MoNi2Pd in P4/mmm was studied in r²SCAN, where its ΔHf equals 0.02 eV/atom. Ba2Pt6ZnSn in C2/m was studied in r²SCAN, where its ΔHf equals -0.69 eV/atom. Li6CdIn in Amm2 was studied in r²SCAN, where its ΔHf equals -0.22 eV/atom. Within r²SCAN, HoNi5Si3 in Pnma is found to have a ΔHf of -0.72 eV/atom. LaZn2Si2 in P4/nmm was studied in r²SCAN, where its ΔHf equals -0.44 eV/atom. Y2MgRh4As3 in P-4m2 was studied in r²SCAN, where its ΔHf equals -0.97 eV/atom. Within r²SCAN, Zr4AlSnC2 in P-6m2 is found to have a ΔHf of -0.82 eV/atom. SrNi5Sn2 in Immm was studied in r²SCAN, where its ΔHf equals -0.07 eV/atom. Within r²SCAN, Tl2RuF6 in C2/m is found to have a ΔHf of -2.07 eV/atom. NbNiCuZn in P4mm was studied in r²SCAN, where its ΔHf equals -0.12 eV/atom. KNaMoO2F4 in P4/nmm was studied in r²SCAN, where its ΔHf equals -2.60 eV/atom. K3Ru2O6 in R3 was studied in r²SCAN, where its ΔHf equals -1.47 eV/atom.